Computed values

Formula, Symmetry, Method, Effective isotropic shear modulus μ [GPa], Tensile modulus (isotropic) [GPa], Aggregate Poisson's ratio, C11 [GPa], C12 [GPa], C13 [GPa]
C15 ZrCr2, Fd-3m, optB86b-vdW, 53.4, 146, 0.370, 254, 155, 155